First-principles data

gallium(III) nitride (GaN), lead atom occupying a gallium lattice site, -1 charge state, excluding phonon scattering by free carriers, isotropic average / PBEsol (partly with r2SCAN force constants) + T-matrix and Boltzmann transport (remark: the same calculation in r2SCAN missed its lab check on dopants that give free carriers; the defect's scattering is probably a little low; rough, as it's largely extrapolated to long waves) / κ_lat(300 K) at a defect concentration of 1×10²¹ cm⁻³: 21.0 W/(m·K)
diamond (carbon), substitutional barium dopant, defect charge -2, carrier-phonon scattering not included / HSE06 (partly with r2SCAN force constants) + T-matrix and Boltzmann transport (remark: the same calculation in r2SCAN missed its lab check on dopants that give free carriers; rough, as it's largely extrapolated to long waves; from a small supercell, whose images affect the defect strongly) / κ_lat(300 K) at a defect concentration of 1×10²¹ cm⁻³: 92.3 W/(m·K)
beta-carborundum, fluorine atom occupying a carbon lattice site, +2 charge state with 1 unpaired e⁻, excluding scattering by free carriers / HSE06 (partly with r2SCAN force constants) + T-matrix and Boltzmann transport (remark: the same calculation in r2SCAN missed its lab check on dopants that give free carriers; the defect's scattering is probably a little low; leaves out scattering by the defect's spin or reorientation; may not be converged in the phonon mesh; from a small supercell, whose images affect the defect strongly; rough, as an atom is too loosely held to be harmonic) / lattice contribution to the thermal conductivity at 300 K with 1 × 10¹⁷ defects per cm³: 539 W/(m·K) / κ_L at 300 K with 1 × 10¹⁸ defects/cm³: 519 W/(m·K) / lattice thermal conductivity κ_l (300 K, 1e19 defects/cm³): 413 W/(m·K) / 300 K lattice thermal conductivity at a defect density of 1E20 cm-3: 184 W/(m·K)